DFT results

Formula  Symmetry  System  Theory  Charge-state transition level (1−/2−) referenced to the VBM [eV]  Charge-state transition level (1−/2−) under the CBM [eV]
orthorhombic La4SiO8  Pnma  missing O atom, crystallographic site 8d, x/a = 0.0, y/b = 0.51, z/c = 0.26  hybrid DFT (HSE06)  5.53  0.17